Calculated properties

An O atom (neighbours Ga at 1.83 Å (which has 3 O), In at 2.17 Å (6 O), In at 2.21 Å (5 O), In at 2.21 Å (6 O); 2.88 Å from the defect) at an O vacancy (charge +1; the missing O was bonded to 1 In, 1 Ga and 1 Zn; nearest metals Zn at 1.7 Å, Ga at 2.1 Å, In at 2.5 Å, Ga at 3.2 Å and Ga at 3.5 Å) in amorphous InGaZnO4 (cooled at 270 K/ps) was studied in HSE06 on r2SCAN geometries (remark: not checked against measurements; a learned potential made the glass; this form is never the stable one in HSE06), where its ¹⁷O isotropic hyperfine coupling constant equals -50.9 MHz, its principal value of A(¹⁷O) with the smallest magnitude equals -38.5 MHz, its oxygen-17 principal hyperfine parameter A of intermediate magnitude equals -38.6 MHz and its oxygen-17 principal hyperfine parameter A of largest magnitude equals -75.5 MHz.